First-principles data

Formula & Case & Theory & Remark & Result \\
\hline
bilayer of WSSe (S-W-Se from the bottom) on WSSe (Se-W-S from the bottom) in AbA BaB stacking & anion positions in capital letters, lowest atomic plane first & rev-vdW-DF2 & not checked against measurements & interlayer shear frequency ω$_S$ in the rigid-layer model 15.8 cm-1; rigid-layer LBM frequency 29.2 cm-1 \\
parallel bilayer of CdI2-type ZnCl2 on H-MoTe2 in AbA BcA stacking & stacking notation starts at the bottom, capitals mark anions, common in-plane lattice imposed on the layers & r2SCAN+rVV10 & not checked against measurements; rough, as the fitted sliding curve is poor & interlayer shear frequency ω$_S$ in the rigid-layer model 15.3 cm-1 \\
bilayer HfS$_2$ (parallel, AbC BcA stacking) & anion positions in capital letters, lowest atomic plane first & optB86b-vdW & not checked against measurements & interlayer shear frequency ω$_S$ in the rigid-layer model 10.0 cm-1; rigid-layer LBM frequency 30.3 cm-1 \\
bilayer PtSe$_2$ (parallel, AbC BcA stacking) & anion positions in capital letters, lowest atomic plane first & optB86b-vdW & not checked against measurements & interlayer shear frequency ω$_S$ in the rigid-layer model 11.5 cm-1; rigid-layer LBM frequency 26.3 cm-1 \\